Computed values

| crystal | system | method | bond length from Zn to hydroxide [Å] | shortest bond length from Zn to water [Å] | longest bond length from Zn to water [Å] |
|---|---|---|---|---|---|
| aqueous [Zn(OH)(H2O)5]⁺ | octahedral, singlet | B3LYP-D4/C-PCM with no outer waters | 1.947 | 2.164 | 2.202 |